PBEsol+D3 run on MgZnAs2O7 (space group C2/m), C2 order with 67% unlike pairs finished: electron band mass = 0.34 m0
PBE+D3(BJ) run on MoTiZr2Se8 (space group P2/m), -1.5% strain applied along the [010] axis finished: unit-cell parameter a = 6.168 Å, unit-cell edge length b = 3.497 Å, lattice constant c = 12.01 Å, theoretical density = 6.142 g/cm^3, average distance from each atom to its closest neighbor = 2.583 Å, shortest Se–neighbor distance in the first coordination shell = 2.550 Å
MACE-MPA-0 (machine-learned potential) run on NiCoW8Si2 (space group P422), (001)-plane biaxial strain: -1.5% finished: volume = 14.0 A^3/atom
GGA-PBE run on VTaC2 (space group P6_3mc), at 5 gigapascals finished: volume = 12.0 A^3/atom